{"compound": "dissociation of adsorbed N2O to adsorbed NO and N on Mo(110) with 2.3 preadsorbed acetylacetonate ligands per nm²", "system": "1.75 nm² cell, acac: acetylacetonate", "method": "RPBE//rev-vdW-DF2", "remark": "not checked against measurements; the layer rearranges into a higher form than its reference, and a lower one may exist; an adsorbed state may be short-lived; it may split as it lands; the layer has a lower arrangement that the search missed", "reaction energy for separately adsorbed reactants and products [eV]": -1.79}
{"compound": "CH3CC* → CH2CC* + H* on Al/Cu-terminated η2-CuAl(001) (axes b < c < a)", "method": "RPBE//rev-vdW-DF2", "remark": "not checked against measurements", "reaction energy for separately adsorbed reactants and products [eV]": 0.42}
{"compound": "Si0.5Ge0.5(100)-(2×1), with one F on each dimer atom", "system": "etch step (*Ge)(*Si)(*SiF)GeF + H(g) → (*Ge)(*SiF)GeHF + *Si• (H• breaking the Ge-Si back bond, from the Ge side), at a site with one Ge that starts bonded to F at 1.75, Si at 2.40, Si at 2.47 and Ge at 2.44 Å, whose 2.40 Å bond breaks, 1.22 nm² cell", "method": "HSE06-D3(BJ)//r²SCAN+rVV10 with a ωB97M-V cluster correction", "remark": "not checked against measurements; one random arrangement of the alloy", "reaction energy from separated reactants to product [eV]": -0.98}
{"compound": "ZnF2(110)", "system": "ligand transfer F* + NbCl5 → Cl* + NbFCl4, which hands Cl to a top Zn atom (originally bonded to 5 F), 1.65 nm² cell", "method": "r²SCAN+rVV10", "remark": "not checked against measurements; the product has a lower form", "ΔE (separated reactants → separated products) [eV]": 0.03, "product desorption energy [eV]": 1.85}
{"compound": "the reaction HfCp(NH)Cl2* → HfCpNCl2* + H* on Hf/N-terminated HfN(100)", "method": "rev-vdW-DF2", "remark": "this method puts whole depositions too far uphill", "reaction energy for separately adsorbed reactants and products [eV]": 0.49}
{"compound": "H/Si(100)-(2×1) with H-Si-Si-H dimers", "system": "etch step (*Si)2(*SiH)Si• + F2(g) → (*Si)2(*SiH)SiF + F(g) (the dangling bond taking F from F2), 1.18 nm² surface cell", "method": "rev-vdW-DF2//r²SCAN+rVV10", "remark": "not checked against measurements; other bonds change too", "ΔE_rxn with reactants and products at infinite separation [eV]": -3.66, "reaction energy before product desorption (relative to isolated reactants) [eV]": -7.76, "desorption energy of the gas-phase product [eV]": 4.10}
{"compound": "the reaction Si3H8* → SiH3SiH2* + SiH3* on Ni/Si-terminated NiSi(111) precovered with 8.6 CO per nm²", "system": "1.16 nm² cell", "method": "RPBE//rev-vdW-DF2", "remark": "not checked against measurements; the surface itself rearranges; the layer rearranges into a higher form than its reference, and a lower one may exist", "reaction energy for separately adsorbed reactants and products [eV]": 0.83}
{"compound": "the reaction CH2OH* → CHOH* + H* on Al-terminated Ni2Al3(10-11)", "method": "RPBE//rev-vdW-DF2", "remark": "not checked against measurements", "reaction energy for separately adsorbed reactants and products [eV]": 0.45}